Simulation summary

crystal & space group & functional & result \\
\hline
NbV2Ga & P4/mmm & r2SCAN meta-GGA & number of 4p electrons per gallium atom in filled states 2.5; EF-referenced center of mass of the occupied Ga 4p partial DOS -2.96 eV \\
Mn2Pd9Zn & P4/mmm & r2SCAN meta-GGA & number of 3d electrons per manganese atom in filled states 5.4; EF-referenced center of mass of the occupied Mn 3d partial DOS -2.91 eV; number of 4d electrons per palladium atom in filled states 9.4; EF-referenced center of mass of the occupied Pd 4d partial DOS -2.67 eV; number of 3d electrons per zinc atom in filled states 10; EF-referenced center of mass of the occupied Zn 3d partial DOS -6.98 eV \\
MgNi4Sn6 & I-42m & r2SCAN meta-GGA & number of 3d electrons per nickel atom in filled states 9.0; EF-referenced center of mass of the occupied Ni 3d partial DOS -2.48 eV; number of 5s electrons per tin atom in filled states 1.5; EF-referenced center of mass of the occupied Sn 5s partial DOS -7.92 eV; number of 5p electrons per tin atom in filled states 2.8; EF-referenced center of mass of the occupied Sn 5p partial DOS -3.93 eV \\
SnSbO4 & I4_1md & r2SCAN meta-GGA & number of 5p electrons per antimony atom in filled states 1.2; EF-referenced center of mass of the occupied Sb 5p partial DOS -7.39 eV; number of 2p electrons per oxygen atom in filled states 5.0; EF-referenced center of mass of the occupied O 2p partial DOS -5.71 eV \\
SrCu2Ga & P63/mmc & r2SCAN meta-GGA & number of 3d electrons per copper atom in filled states 9.8; EF-referenced center of mass of the occupied Cu 3d partial DOS -3.23 eV; number of 4s electrons per gallium atom in filled states 1.4; EF-referenced center of mass of the occupied Ga 4s partial DOS -6.75 eV; number of 4p electrons per gallium atom in filled states 3.2; EF-referenced center of mass of the occupied Ga 4p partial DOS -2.50 eV \\
Pt12AgZn3 & P4/mmm & r2SCAN meta-GGA & number of 5d electrons per platinum atom in filled states 9.0; EF-referenced center of mass of the occupied Pt 5d partial DOS -3.30 eV; number of 4d electrons per silver atom in filled states 9.8; EF-referenced center of mass of the occupied Ag 4d partial DOS -4.64 eV; number of 3d electrons per zinc atom in filled states 10; EF-referenced center of mass of the occupied Zn 3d partial DOS -7.20 eV \\
CoAl12 & Im-3 & r2SCAN meta-GGA & number of 3d electrons per cobalt atom in filled states 8.0; EF-referenced center of mass of the occupied Co 3d partial DOS -2.27 eV; number of 3p electrons per aluminum atom in filled states 2.1; EF-referenced center of mass of the occupied Al 3p partial DOS -4.47 eV \\
SrCu2Ag3 & P6/mmm & r2SCAN meta-GGA & number of 3d electrons per copper atom in filled states 9.9; EF-referenced center of mass of the occupied Cu 3d partial DOS -2.67 eV; number of 4d electrons per silver atom in filled states 9.9; EF-referenced center of mass of the occupied Ag 4d partial DOS -5.16 eV \\